(210)-oriented full-Heusler AlMnCo2 surface / r²SCAN / surface energy: 2.41 J/m²
Fe7Pt (Im-3m) / r²SCAN / calculated energy gap: 0.00 eV